Simulation summary

| formula | symmetry | functional | result |
|---|---|---|---|
| C14H30O22S2Zn | P-1, triclinic | r²SCAN+rVV10 | EFG V_zz (Zn) -1.89 ×10²¹ V/m²; asymmetry parameter of the electric field gradient at Zn 0.70; magnitude of e²qQ/h at the Zn site 5.59 MHz; frequency of the uppermost Zn NQR line 1.55 MHz; EFG V_zz (S) -2.10 ×10²¹ V/m²; asymmetry parameter of the electric field gradient at S 0.62 |
| GaRh4Sr2Sb3 | P-4m2, tetragonal | r²SCAN | DOS(E_F) (with SOC) 0.66 per eV per atom |
| TiBaNa2O4 | I-42m, tetragonal | r²SCAN | theoretical smallest direct gap 4.96 eV |
| Ba2In3Sn2 | C2/m | r²SCAN | average atomic basin volume of barium from Bader analysis 29.8 Å3; average atomic basin volume of indium from Bader analysis 31.5 Å3; average atomic basin volume of tin from Bader analysis 36.2 Å3 |
| AlCo2Gd2 | Immm, orthorhombic | r²SCAN | intraband plasma frequency 3.49 eV; √⟨v_F²⟩ 3.44 ×10⁵ m/s; bulk resistivity × electron mean free path 15.9 ×10⁻¹⁶ Ω m²; ω_p,min 2.63 eV; largest principal plasma frequency 4.18 eV; figure of merit ρλ along the optimal transport axis 12.2 ×10⁻¹⁶ Ω m² |
| C8H14N4S | P-1, triclinic | r²SCAN+rVV10 | n-type DOS effective mass 13 m_e; effective DOS N_c (T = 300 K) 1.2e+21 per cm³; energy separation between the two lowest conduction bands 0.00 eV; hole effective mass m_p* 6.6 m_e; density of states effective mass of holes 9.3 m_e; hole effective density of states (Nv) at 300 K 7.2e+20 per cm³ |
| LaNiRu2Ga4 | R-3m | r²SCAN | average atomic basin volume of lanthanum from Bader analysis 23.6 Å3; average atomic basin volume of nickel from Bader analysis 11.8 Å3; average atomic basin volume of ruthenium from Bader analysis 19.9 Å3; average atomic basin volume of gallium from Bader analysis 15.0 Å3 |
| Pb3Fr2O6 | C2/m, monoclinic | r²SCAN shifted to the HSE06 gap | principal refractive index at 589 nm (axis nearly normal to the ab plane) 2.27; index of refraction for b-polarized light (589 nm) 3.28; real part of the refractive index at 589 nm with the electric field 4° off the a axis 3.49 |